Calculated properties

Task: estimate the rev-vdW-DF2 result for SnGeBi₂Se₅ (space group R3m).
Answer: density 6.654 g/cm³, average nearest-neighbor distance ⟨dNN⟩ 2.834 Å, a-axis length 4.106 Å, lattice parameter c 51.48 Å and mean distance between the Se site and its first-shell neighbors 2.933 Å